Simulation summary

HSE predicts that Ca<sub>3</sub>MgMo<sub>4</sub>O<sub>16</sub> (C2) (applied [001]–[010] shear of +4.5%) has a calculated energy band gap of 4.27 eV.

PET-OMAD-S (machine-learned potential) predicts that Zr<sub>3</sub>In<sub>2</sub>S<sub>6</sub> (C2/m) (-2.25% (010) biaxial strain) has a volume per atom of 21.9 Å³/atom.

PBEsol+D3(BJ) predicts that BAl3P3As (P3m1) has an electron band mass of 0.23 mₑ.

r²SCAN predicts that Zr3TiHf2Ge4 (Amm2) has a ΔH<sub>f</sub> of -0.81 eV atom⁻¹.

GGA-PBEsol gives Sr<sub>2</sub>Au<sub>10</sub>AlGa (P-4m2) (-1% strain applied along the [001] axis) a volume per atom of 19.1 Å³/atom.

GGA-PBEsol gives MnGeS<sub>4</sub> (C2/m) a DOS near E<sub>F</sub> (about ±0.2 eV) of 0.243 states/eV per atom, a DOS spin polarization near E<sub>F</sub> of 9.71 % and a maximum local spin moment of 3.088 Bohr magnetons.

r²SCAN+rVV10 gives Mo3Rh4Co (Cmm2) a DOS near E<sub>F</sub> (about ±0.2 eV) of 1.025 states/eV per atom.

DFT-LDA predicts that Cs<sub>2</sub>PtC<sub>6</sub>N<sub>6</sub> (P-31m) (remark: doubtful: it includes the strain energy of another functional's geometry) has a ΔH<sub>f</sub> of 0.05 eV atom⁻¹.

GW (G0W0@HSE06) predicts that SnCdSe<sub>2</sub> (P3m1) (at the lattice parameters of PbCdSe<sub>2</sub>) has a calculated energy band gap of 1.18 eV.

SevenNet-0 (machine-learned potential) predicts that Pb<sub>3</sub>Cd<sub>2</sub>Se<sub>5</sub> (R-3m) (+2% axial strain along [11-20] at fixed cross-section) has an energy relative to the unstrained structure of 2.279 meV/atom and a uniaxial stress (tension positive) of 1.295 GPa.

revTPSS predicts that PbZnSeTe (P3m1) has a volume per atom of 32.0 Å³/atom.

GGA-PBEsol predicts that Rb<sub>2</sub>LiCrI<sub>6</sub> (P-3m1) has a magnetic moment of 0.30 μB/atom.

HSE gives Pb<sub>5</sub>Sn<sub>2</sub>S<sub>7</sub> (Immm) (at the lattice parameters of Pb<sub>5</sub>Sn<sub>2</sub>Se<sub>7</sub>) a calculated energy band gap of 0.79 eV.

rev-vdW-DF2 predicts that In<sub>2</sub>PdAu<sub>3</sub>Sn<sub>3</sub> (P3m1) has a calculated energy band gap of 0.00 eV.

SevenNet-l3i5 (machine-learned potential) gives CaZn<sub>3</sub>O<sub>4</sub> (Cm) (ordered P1 structure with 46% unlike-atom pairs) (remark: doubtful: a label or description may not fit the structure that was computed) an energy relative to the Cm ordering of -18.01 meV/atom.

r²SCAN predicts that Ag<sub>2</sub>InSbSe<sub>4</sub> (I-4m2) (-1% (001) biaxial strain) has a cell parameter a of 5.599 angstrom, a unit cell dimension c of 11.65 angstrom, a theoretical density of 6.984 g cm⁻³, a ⟨d<sub>NN</sub>⟩ of 2.800 angstrom, a shortest Ag–X distance (X in the first shell) of 2.800 angstrom and a first-shell Ag bond distance (max.) of 3.018 angstrom.

MACE-MPA-0 (machine-learned potential) gives MnSn (C2/m) a ΔH<sub>f</sub> of 0.00 eV atom⁻¹.

GGA-PBEsol predicts that CoIn4 (Im-3m) has a ΔH<sub>f</sub> of 0.04 eV atom⁻¹.

DFT-LDA predicts that Sr3PbS4 (P4/mmm) (on the lattice of Sr3CaS4) has a direction-averaged hole mass m<sub>h</sub> (harmonic mean) of 0.185 mₑ.

SevenNet-l3i5 (machine-learned potential) gives Sn3Ge12Si (R3m) (+1.6% biaxial strain in the (0001) plane) an energy relative to the unstrained structure of 3.559 meV/atom and a mean in-plane stress σ<sub>∥</sub> (positive = tensile) of 1.361 GPa.

GGA-PBEsol gives AlSb2Se (P-1) a theoretical density of 5.462 g cm⁻³, a ⟨d<sub>NN</sub>⟩ of 2.632 angstrom, a cell parameter a of 3.995 angstrom, a b-axis lattice constant of 6.992 angstrom, a unit cell dimension c of 8.358 angstrom and a mean Al-site bond distance (CN = 4) of 2.561 angstrom.

PET-OMAD-S (machine-learned potential) gives Ti<sub>5</sub>Al<sub>3</sub> (Cmmm) a VRH shear modulus G of 47.36 GPa, a VRH Young's modulus of 123.3 GPa, a ν (Hill average) of 0.302, a polycrystalline P-wave velocity of 6.337 km/s, a transverse sound velocity v<sub>t</sub> of the polycrystalline aggregate of 3.378 km/s and a Debye temperature derived from elastic moduli of 445.7 K.

r²SCANh predicts that CsAlTe<sub>2</sub> (Ama2) has a calculated direct band gap of 3.191 eV.

MS1 gives MgLa2CrO6 (R-3) (+1.6% biaxial strain in the (0001) plane) a DOS near E<sub>F</sub> (about ±0.2 eV) of 0.489 states/eV per atom, a DOS spin polarization near E<sub>F</sub> of 100 % and a maximum local spin moment of 1.998 Bohr magnetons.